* Nb9Rh26Pd9 (Cm), (001) surface: DFT (r2SCAN) ΔE_ads of undissociated H2O at the r²SCAN level -0.38 eV
* orthorhombic Hf12Re3Os6Ag5 (Cmmm), (100) surface: DFT (r2SCAN) ΔE_ads of undissociated H2O at the r²SCAN level -0.28 eV